Simulation summary

zinc-blende GaAs, (N(As)–Ga(As)) defect complex, charge -1, spin 1/2, about C1 symmetry, nucleus: As with 4 Ga at 2.45 to 2.50 Å, 4.0 Å from the atom with the most spin
functional: DD-PBE0 on HSE06 geometries
arsenic-75 quadrupolar coupling constant C_Q: -15.5 MHz
N↑ − N↓ in the atom's Voronoi cell: 0.051 electrons